DFT results

| formula | space group | system | functional | wavenumber of the lowest-lying optical phonon at the Brillouin zone centre (negative if imaginary) [cm⁻¹] |
|---|---|---|---|---|
| WSnO4 | Pnna, no. 52 | +1.5% biaxial strain in the (001) plane | hybrid DFT (HSE06) | -43.29 |